{"formula": "NbAs", "sg": "I41md", "xc": "PBEsol", "formation energy [eV per atom]": -0.75}
{"formula": "Pb2Si2CGe3", "sg": "Pm, no. 6", "xc": "SevenNet-0 (machine-learned potential)", "formation energy [eV per atom]": 0.41}
{"formula": "ordered GaSb0.8As0.2", "sg": "R3m, no. 160", "xc": "SevenNet-l3i5 (machine-learned potential)", "formation energy [eV per atom]": -0.16}
{"formula": "ordered ZnS0.75Se0.25", "sg": "Pm, no. 6", "xc": "r2SCAN", "formation energy [eV per atom]": -0.94}